crystal  symmetry  case  functional  remark  result
single interstitial W atom in a-TiB2  -  relaxation started from the biggest holes in the network, averaged over sites  r2SCAN  a learned potential made the glass  QTAIM charge of W at the saddle point of the hop with the smallest migration barrier 0.47 e; Bader volume of W at the saddle point of the lowest-barrier hop 16.7 Å^3; local moment on the W atom at the top of the lowest migration barrier 0 μB; d_min(W–X), X = any atom, at the lowest-energy-barrier saddle point 2.15 angstrom
dinickel silicide  Pnma  migration of the tungsten interstitial, lattice parameters b < a < c  r2SCAN  -  q_Bader(W) at the transition state 0.42 e; local magnetic moment on W in the transition state 0 μB; transition-state relaxation volume 28.6 Å^3; nearest tungsten-nickel distance at the transition state 2.26 angstrom; nearest tungsten-silicon distance at the transition state 2.32 angstrom